DFT results

Calculations on orthorhombic NiZrSnSe₃ (Cmcm) with r2SCAN+rVV10 yield a field gradient Vzz (Ni) of -1.03 ×10²¹ V/m², a field gradient's asymmetry (Ni) of 0.25, a quadrupole coupling size (Ni) of 4.04 MHz, a highest NQR line (Ni) of 2.04 MHz, a field gradient Vzz (Zr) of -4.58 ×10²¹ V/m² and a field gradient's asymmetry (Zr) of 0.24.